{"formula": "Si–CH₂–Si dimer with H₃C on the left and CH₃ on the right at +2% applied strain", "xc": "DFT-PBE", "strain plus steric repulsion energy [eV per dimer]": 1.11, "ionization potential (IP) [eV]": 3.70}
{"formula": "CuGaSe₂ grown at 950 °C (anion share 1, Cu share 1) with Be at a doping level of 10^20.25 cm⁻³", "xc": "VASP (PBEsol with hybrid band edges)", "log10 hole carrier concentration (cm-3)": 18.55, "log10 of the compensating charge concentration in cm⁻³": 20.59, "solute supersaturation Δμ [eV]": -0.197}
{"formula": "InPS₄", "sg": "C2/m, no. 12", "xc": "r²SCAN+rVV10", "enthalpy of formation [eV/atom]": -0.48}
{"formula": "NaLiB2C2", "sg": "P-3m1", "xc": "DFT-r2SCAN", "calculated smallest valence-to-conduction band separation at the same k-point [eV]": 1.66}